Simulation summary

Crystal & Symmetry & System & Functional & Average isomer shift relative to InSb [mm/s] \\
\hline
PdIrSb$_{4}$ & P2$_{1}$/c & 121Sb Mössbauer spectrum & r²SCAN & -0.54 \\